First-principles data

Formula & Space group & System & Theory & Remark & Result \\
\hline
NbPd2 & Immm & at p = 2 GPa & hybrid DFT (HSE06) & - & average volume per atom 15.3 Å^3/atom \\
ScTi2Ga4 & I4/mmm & - & SCAN & doubtful: the average over energy may be far from the value at the Fermi level itself, and can even change the other way & electronic DOS in a window of about ±0.2 eV centered on the Fermi energy 0.724 states/eV per atom \\